| compound | symmetry | system | functional | remark | result |
|---|---|---|---|---|---|
| wurtzite GaN | P63mc | Al on Ga's site next to As on N's site | HSE06 | another spin is within 0.1 eV | net spin moment (charge +2) 0 μB |
| HfZrO<sub>4</sub> (HZO) | #7 | lanthanum replacing hafnium paired with strontium replacing hafnium (LaHf–SrHf), long-range-ordered alloy | HSE06 | the host may rearrange around La_Hf–Sr_Hf(+2); another spin is within 0.1 eV | net spin moment (charge +2) 3 μB |
| InGaZnO<sub>4</sub> (IGZO) | #10 | aluminum replacing gallium paired with a fluorine interstitial (Al<sub>Ga</sub>–F<sub>i</sub>), long-range-ordered alloy | HSE06 | Al_Ga–F_i can rearrange into a lower defect | net spin moment (charge +2) 3 μB; net spin moment (charge 0) 1 μB; net spin moment (charge -1) 0 μB |
| zincite (zinc(II) oxide) | - | copper replacing zinc paired with sodium replacing zinc (CuZn–NaZn) | HSE06 | - | net spin moment (charge 0) 2 μB; net spin moment (charge -1) 1 μB |
| beta-gallium(III) oxide | #12 | carbon replacing oxygen paired with carbon replacing oxygen (CO–CO) | HSE06 | C_O–C_O(+6) may not be converged; the host may rearrange around C_O–C_O(+6) | net spin moment (charge +6) 0 μB |
| bixbyite indium(III) oxide | - | aluminum replacing indium paired with gallium replacing indium (AlIn–GaIn) | HSE06 | - | net spin moment (charge +1) 1 μB; net spin moment (charge 0) 0 μB |
| m-zirconium dioxide | - | scandium replacing zirconium paired with silicon replacing zirconium (ScZr–SiZr) | HSE06 | some electrons of Sc_Zr–Si_Zr(-3) may be the host's own | net spin moment (charge -3) 0 μB |
| theta-aluminum oxide | - | hafnium replacing aluminum (HfAl) | HSE06 | - | net spin moment (charge +1) 0 μB; net spin moment (charge 0) 1 μB; net spin moment (charge -1) 0 μB |
| hexagonal lanthana | - | nitrogen replacing oxygen (NO) | HSE06 | the host may rearrange around N_O(+5); N_O(+5) may not be converged | net spin moment (charge +5) 0 μB |
| o-hafnia | #29 | aluminum replacing hafnium paired with strontium replacing hafnium (AlHf–SrHf) | HSE06 | the host may rearrange around Al_Hf–Sr_Hf(0) | net spin moment (charge 0) 1 μB |
| zinc-blende indium(III) phosphide | - | selenium replacing phosphorus paired with an indium-site vacancy (SeP–VIn) | HSE06 | Se_P–v_In can rearrange into a lower defect | net spin moment (charge -1) 1 μB; net spin moment (charge -2) 0 μB |
| C-type yttria | - | nitrogen replacing oxygen paired with nitrogen replacing oxygen (NO–NO) | HSE06 | - | net spin moment (charge +3) 1 μB; net spin moment (charge +2) 2 μB; net spin moment (charge +1) 1 μB; net spin moment (charge -2) 0 μB |
| C | Fd-3m | O on C's site next to P on C's site | HSE06 | - | net spin moment (charge +2) 1 μB; net spin moment (charge +1) 0 μB; net spin moment (charge 0) 1 μB; net spin moment (charge -1) 0 μB |
| α-quartz silicon dioxide | - | sulfur replacing oxygen paired with a hydrogen interstitial (S<sub>O</sub>–H<sub>i</sub>) | HSE06 | - | net spin moment (charge +1) 0 μB; net spin moment (charge -1) 0 μB |
| 3C-silicon carbide | #216 | boron replacing silicon paired with a silicon-site vacancy (BSi–VSi) | HSE06 | B_Si–v_Si can rearrange into a lower defect; another spin is within 0.1 eV | net spin moment (charge -1) 2 μB; net spin moment (charge -2) 3 μB |
| sinoite (disilicon dinitride oxide) | - | hydrogen interstitial paired with a hydrogen interstitial (H<sub>i</sub>–H<sub>i</sub>) | HSE06 | the host may rearrange around H_i–H_i(-2) | net spin moment (charge -2) 0 μB |